r²SCAN, static, by perturbation theory predicts that caesium lithium molybdate (CsLiMoO₄) [F-43m] has a static Kurtz–Perry effective NLO coefficient d_KP of 1.15 pm/V and a largest zero-frequency second-harmonic coefficient d for co-polarized fields of 1.57 pm/V.
r²SCAN, static, by perturbation theory gives Mg₂O₆ScTa [R3] a static Kurtz–Perry effective NLO coefficient d_KP of 3.72 pm/V and a largest zero-frequency second-harmonic coefficient d for co-polarized fields of 8.11 pm/V.
r²SCAN, static, by perturbation theory gives BaFS₂Sb [Pmn2₁] a static Kurtz–Perry effective NLO coefficient d_KP of 399.27 pm/V and a largest zero-frequency second-harmonic coefficient d for co-polarized fields of 700.48 pm/V.
r²SCAN, static, by perturbation theory predicts that BST 50/50 (BaSrTi₂O₆) [R3m] has a static Kurtz–Perry effective NLO coefficient d_KP of 12.85 pm/V and a largest zero-frequency second-harmonic coefficient d for co-polarized fields of 19.72 pm/V.
r²SCAN, static, by perturbation theory predicts that beta1-F₆K₂Th has a static Kurtz–Perry effective NLO coefficient d_KP of 0.30 pm/V and a largest zero-frequency second-harmonic coefficient d for co-polarized fields of 0.43 pm/V.
r²SCAN, static, by perturbation theory predicts that trisodium orthovanadate (Na₃VO₄) [Pmn2₁] has a static Kurtz–Perry effective NLO coefficient d_KP of 0.65 pm/V and a largest zero-frequency second-harmonic coefficient d for co-polarized fields of 1.14 pm/V.
r²SCAN, static, by perturbation theory predicts that KLiNb2O6 [R3] has a static Kurtz–Perry effective NLO coefficient d_KP of 14.48 pm/V and a largest zero-frequency second-harmonic coefficient d for co-polarized fields of 19.26 pm/V.
r²SCAN, static, by perturbation theory gives BePO2N [Cc] a static Kurtz–Perry effective NLO coefficient d_KP of 0.71 pm/V and a largest zero-frequency second-harmonic coefficient d for co-polarized fields of 1.18 pm/V.
r²SCAN, static, by perturbation theory gives CaCN₃H₃ [P-6] a static Kurtz–Perry effective NLO coefficient d_KP of 2.93 pm/V and a largest zero-frequency second-harmonic coefficient d for co-polarized fields of 4.25 pm/V.
r²SCAN, static, by perturbation theory gives YSc3(BO3)4 [R32] a static Kurtz–Perry effective NLO coefficient d_KP of 1.78 pm/V and a largest zero-frequency second-harmonic coefficient d for co-polarized fields of 2.58 pm/V.
r²SCAN, static, by perturbation theory predicts that AlGeLaSe₄ [Ama2] has a static Kurtz–Perry effective NLO coefficient d_KP of 28.85 pm/V and a largest zero-frequency second-harmonic coefficient d for co-polarized fields of 52.35 pm/V.
r²SCAN, static, by perturbation theory gives H₆Li₂Ti [P-62m] a static Kurtz–Perry effective NLO coefficient d_KP of 2.36 pm/V and a largest zero-frequency second-harmonic coefficient d for co-polarized fields of 3.42 pm/V.
r²SCAN, static, by perturbation theory gives Ca₄Li₂O₉Si₂ [I-42m] a static Kurtz–Perry effective NLO coefficient d_KP of 0.95 pm/V and a largest zero-frequency second-harmonic coefficient d for co-polarized fields of 1.30 pm/V.
r²SCAN, static, by perturbation theory predicts that perovskite-type RbNbO3 [Amm2] has a static Kurtz–Perry effective NLO coefficient d_KP of 13.27 pm/V and a largest zero-frequency second-harmonic coefficient d for co-polarized fields of 16.75 pm/V.
r²SCAN, static, by perturbation theory predicts that Li5NbSi2O9 [P1] has a static Kurtz–Perry effective NLO coefficient d_KP of 0.74 pm/V and a largest zero-frequency second-harmonic coefficient d for co-polarized fields of 1.14 pm/V.
r²SCAN, static, by perturbation theory predicts that CaHIO₄ [P1] has a static Kurtz–Perry effective NLO coefficient d_KP of 6.66 pm/V and a largest zero-frequency second-harmonic coefficient d for co-polarized fields of 15.00 pm/V.
r²SCAN, static, by perturbation theory gives GeMg₂O₆Ti [R3] a static Kurtz–Perry effective NLO coefficient d_KP of 2.14 pm/V and a largest zero-frequency second-harmonic coefficient d for co-polarized fields of 3.03 pm/V.
r²SCAN, static, by perturbation theory gives wurtzite MgTe [P63mc] a static Kurtz–Perry effective NLO coefficient d_KP of 5.25 pm/V and a largest zero-frequency second-harmonic coefficient d for co-polarized fields of 9.35 pm/V.
r²SCAN, static, by perturbation theory gives KCdBS3 [P1] a static Kurtz–Perry effective NLO coefficient d_KP of 18.22 pm/V and a largest zero-frequency second-harmonic coefficient d for co-polarized fields of 37.75 pm/V.
r²SCAN, static, by perturbation theory gives calcium chloride iodide (CaICl) [P2₁3] a static Kurtz–Perry effective NLO coefficient d_KP of 2.63 pm/V and a largest zero-frequency second-harmonic coefficient d for co-polarized fields of 3.59 pm/V.
r²SCAN, static, by perturbation theory gives BaS₂Te [P-42₁m] a static Kurtz–Perry effective NLO coefficient d_KP of 3.84 pm/V and a largest zero-frequency second-harmonic coefficient d for co-polarized fields of 5.24 pm/V.
r²SCAN, static, by perturbation theory predicts that LiSi2N3 [Cmc21] has a static Kurtz–Perry effective NLO coefficient d_KP of 1.07 pm/V and a largest zero-frequency second-harmonic coefficient d for co-polarized fields of 1.70 pm/V.
r²SCAN, static, by perturbation theory predicts that F₄Hg₂Mg [I4mm] has a static Kurtz–Perry effective NLO coefficient d_KP of 4.60 pm/V and a largest zero-frequency second-harmonic coefficient d for co-polarized fields of 4.96 pm/V.
r²SCAN, static, by perturbation theory predicts that metaboric acid (HBO₂) [P1] has a static Kurtz–Perry effective NLO coefficient d_KP of 1.14 pm/V and a largest zero-frequency second-harmonic coefficient d for co-polarized fields of 2.08 pm/V.
r²SCAN, static, by perturbation theory gives zinc orthosilicate phase II a static Kurtz–Perry effective NLO coefficient d_KP of 0.19 pm/V and a largest zero-frequency second-harmonic coefficient d for co-polarized fields of 0.26 pm/V.
r²SCAN, static, by perturbation theory gives hydridosilsesquioxane (H₂Si₂O₃) [P6mm] a static Kurtz–Perry effective NLO coefficient d_KP of 0.62 pm/V and a largest zero-frequency second-harmonic coefficient d for co-polarized fields of 0.77 pm/V.
r²SCAN, static, by perturbation theory predicts that F₂MoO₄Pb₂ [Aea2] has a static Kurtz–Perry effective NLO coefficient d_KP of 3.03 pm/V and a largest zero-frequency second-harmonic coefficient d for co-polarized fields of 4.62 pm/V.
r²SCAN, static, by perturbation theory gives Ag₂AlLaS₄ [I-42m] a static Kurtz–Perry effective NLO coefficient d_KP of 10.11 pm/V and a largest zero-frequency second-harmonic coefficient d for co-polarized fields of 13.81 pm/V.
r²SCAN, static, by perturbation theory gives eulytite-type bismuth orthogermanate a static Kurtz–Perry effective NLO coefficient d_KP of 1.58 pm/V and a largest zero-frequency second-harmonic coefficient d for co-polarized fields of 2.16 pm/V.
r²SCAN, static, by perturbation theory predicts that BaHgS₄Sn [Ama2] has a static Kurtz–Perry effective NLO coefficient d_KP of 8.34 pm/V and a largest zero-frequency second-harmonic coefficient d for co-polarized fields of 12.14 pm/V.
r²SCAN, static, by perturbation theory predicts that GaO₈P₂Sb [C2] has a static Kurtz–Perry effective NLO coefficient d_KP of 1.81 pm/V and a largest zero-frequency second-harmonic coefficient d for co-polarized fields of 3.10 pm/V.
r²SCAN, static, by perturbation theory gives F₂ISnTl [Cm] a static Kurtz–Perry effective NLO coefficient d_KP of 6.79 pm/V and a largest zero-frequency second-harmonic coefficient d for co-polarized fields of 11.67 pm/V.